NiCu₂Ag₃Al₂ (P4/nmm, no. 129), (001) facet, spin polarization neglected by r²SCAN → work function 4.23 eV
GdGe39SbTe8Se31 (P1) by r²SCAN → density 5.30 g/cm³, energy above competing phases 89 meV/atom, cohesive energy 3.35 eV/atom
Mg₅TeSe₂S₂ (I4̄m2, no. 119) by r2SCAN+rVV10 → volume 25.9 Å³/atom
Zr₄Co₂C (Fd3̄m, no. 227) by r²SCAN → formation energy -0.38 eV/atom
ZrNb₆Al₅ (P6/mmm, no. 191), (101̄1) facet by r²SCAN → surface energy 2.12 J/m2
Ti4GeBi2 (I4/mcm) by r2SCAN, with faces that a learned potential relaxed and DFT didn't → formation energy of a 5 nm particle, from slabs that a learned potential relaxed and DFT didn't -0.215 eV per atom
Th₄Co₅AlSi₁₄ (I4, no. 79) by r²SCAN → density 6.77 g/cm³, energy above competing phases 97 meV/atom, cohesive energy 5.33 eV/atom, states at Fermi level 0.38 per eV per atom
HfSi₂N₄ (P3̄m1, no. 164) by r²SCAN → density 6.18 g/cm³, energy above competing phases 209 meV/atom, cohesive energy 6.25 eV/atom
Bi₂Zr₅O₁₃ (P2₁/c, no. 14) by r²SCAN → formation energy -3.09 eV/atom
La₄Ta₁₁VO₃₆ (P1, no. 1) by HSE → theoretical band gap 3.30 eV
PtGe₁₁O₂₄ (C2, no. 5) by r2SCANh → volume 9.2 Å³/atom
Na6Ba3Zr26N39 (P3), element: Na, temperature: 600, vacancies: 0 by PET-MAD, by classical dynamics (remark: an upper limit) → log10 of Na's tracer diffusion coefficient (or its upper limit) at 600 K in the perfect crystal, in dynamics under a universal potential -6.60 cm²/s
defect chalcopyrite HgIn₂Te₄, interstitial silver atom (Agᵢ) by r2SCAN+rVV10 → volume that one added Ag atom takes up 35.0 Å³, change of the cell's net moment with one Ag atom added 0.00 μB
Cr₉Te₁₆ (P3̄m1, no. 164) by r2SCAN+rVV10 → theoretical band gap 0.00 eV
Sr₇EuMg₈O₁₆ (Pm, no. 6) by r²SCAN → volume 13.2 Å³/atom
AgCu2TaS4 (P-42m) by r²SCAN → net magnetic moment 0.00 μB/atom